Computed values

r2SCAN+rVV10 gives Hg2 Mo3 Te3 (Cmcm) an energy of formation of -0.17 eV/atom.
r²SCAN gives CaOs2Si2 (I4/mmm) an energy of formation of -0.59 eV/atom.
r2SCAN+rVV10 gives KAu3S2 (P-3m1) an energy of formation of -0.43 eV/atom.
r²SCAN gives B1 Hf1 Sc1 Te1 (P63mc) an energy of formation of -0.84 eV/atom.
r2SCAN+D4 gives As1 I1 S1 (P21/c) an energy of formation of -0.20 eV/atom.
r2SCAN+rVV10 predicts that In2 Te3 Tl2 (R-3m) has an energy of formation of -0.36 eV/atom.
HSE gives B1 Li1 O2 (Cmc21) an energy of formation of -2.42 eV/atom. Measurements on B1 Li1 O2 (P21/c) find a formation enthalpy of -246.7 kcal/mol, or -2.674 eV/atom (298 K).
r2SCAN+rVV10 gives Cs6 Sb2 Se7 (R3) an energy of formation of -1.08 eV/atom.
GGA-PBE predicts that Cu2 Ge2 Li5 (P-3m1) has an energy of formation of -0.31 eV/atom.
r²SCAN predicts that NaLi2Cu3N2 (C2) has an energy of formation of -0.19 eV/atom.
r²SCAN gives LiIO3 (P63) an energy of formation of -1.03 eV/atom. Measurements on LiIO3 (P63) find a formation enthalpy of -122.35 kcal/mol, or -1.0611 eV/atom (298 K).
r2SCAN+rVV10 predicts that In1 S1 (Pbca) has an energy of formation of -0.70 eV/atom. When In1 S1 (Pnnm) is measured, the formation enthalpy is -33 kcal/mol (298 K).
r2SCAN+rVV10 predicts that H4 I3 N1 Na2 (I-42m) has an energy of formation of -0.84 eV/atom.
HSE predicts that Cr1 Li2 O3 (C2/m) has an energy of formation of -2.09 eV/atom.
r²SCAN predicts that Ge1 La1 O1 Ru1 (P4/nmm) has an energy of formation of -1.84 eV/atom.
r2SCAN+rVV10 predicts that KTi2As2H (P4/mmm) has an energy of formation of -0.76 eV/atom.
r²SCAN gives B4 Cr1 Hf1 (Cmmm) an energy of formation of -0.69 eV/atom.
r²SCAN predicts that Cl1 F2 Li1 (C2) has an energy of formation of -1.74 eV/atom.
r²SCAN predicts that NbRu (P4/mmm) has an energy of formation of -0.21 eV/atom.
r2SCAN+rVV10 gives Ag2GaBSe4 (Pc) an energy of formation of -0.32 eV/atom.
r²SCAN predicts that Li1 Mn1 Te2 (P4/mmm) has an energy of formation of -0.63 eV/atom.
GGA-PBEsol predicts that B1 Dy1 Ge1 O5 (P31) has an energy of formation of -2.61 eV/atom.
r2SCAN+rVV10 predicts that Au1 Rb1 Te1 (Pmma) has an energy of formation of -0.74 eV/atom.
r²SCAN gives Al2 Ga3 Sc1 (P4/mmm) an energy of formation of -0.27 eV/atom.